Compound	Symmetry	Case	Theory	Remark	Result
GaS	-	nanosheet	DFT (LDA)	-	ionization potential 6.28 eV
orthorhombic Pb3HfTi2O9	Cmmm, orthorhombic	under an applied pressure of 4 GPa	BLYP	-	volume 13.3 Å³ per atom
cubic AlB3As4	P-43m, cubic	-	GFN1-xTB (tight binding)	-	volume 15.1 Å³ per atom
orthorhombic Ba2GaVO6	Pmm2, orthorhombic	-	WC	-	calculated band gap 0.98 eV
tetragonal PbSrTi2O6	P4mm, tetragonal	-	DFT (PBEsol)	-	lowest optical phonon at the zone centre (negative if imaginary) -68.95 cm⁻¹
monoclinic TiSiN2O	Cc, monoclinic	-	DFT (PBEsol)	-	bulk modulus 108 GPa
B3 AlP	-	-	DFT (r2SCAN)	-	volume 20.5 Å³ per atom
tetragonal Sr3HfMn2O9	P4mm, tetragonal	-2.25% equibiaxial strain in (001)	DFT (PBEsol)	-	net moment 0.01 μB per atom
tetragonal KCuO	I4/mmm, tetragonal	in the RbCuO lattice	mBJ	-	calculated smallest direct gap 1.976 eV
orthorhombic CrPtPdNi	Cmmm, orthorhombic	-	PET-OMat-S (machine-learned potential)	without LO-TO splitting	top optical phonon 252 cm⁻¹
natisite-type Li2TiSiO5	-	+1.5% equibiaxial strain in (001)	DFT (PBE)	-	hole mass (harmonic mean over directions) 1.506 m_e; energy relative to the unstrained cell 2.839 meV/atom; mean in-plane stress, positive in tension 2.824 GPa
tetragonal Al2CoCu	P4/mmm, tetragonal	-	DFT (PBEsol)	-	volume 12.1 Å³ per atom
monoclinic TiVO4	P2_1/c, monoclinic	-	DFT (PBE)	-	density of states within about 0.4 eV of the Fermi level 0.424 states/eV per atom; spin polarisation near the Fermi level 90.26 %; largest spin moment on one atom 0.942 μB
tetragonal WSbO4	I4_1/a, tetragonal	-	LAK	-	density of states within about 0.4 eV of the Fermi level 0.415 states/eV per atom
cubic Sr2TiSnO6	Fm-3m, cubic	under uniaxial strain of -1.6% in the [110] direction	rigid-ion Morse (force field)	-	energy relative to the unstrained cell 2.536 meV/atom; uniaxial stress, positive in tension -4.025 GPa
orthorhombic ordered PtGe0.5Si0.5	Pmc2_1, orthorhombic	-	DFT (PBEsol)	-	volume 15.6 Å³ per atom